{"compound": "amorphous InGaZnO4 (cooled at 270 K/ps)", "system": "In atom (bonded to 4 O and 1 H; to 4 O without the defect; 1.97 Å from the defect) at interstitial H (charge -1; as H on metal; nearest metals Ga at 1.7 Å, In at 2.0 Å, In at 2.7 Å, Ga at 3.1 Å and Ga at 3.1 Å)", "method": "LAK on r2SCAN geometries", "remark": "such values missed their lab check, which had only other elements; a learned potential made the glass; usually not the lowest form at this charge", "¹¹⁵In quadrupolar coupling constant C_Q [MHz]": -85}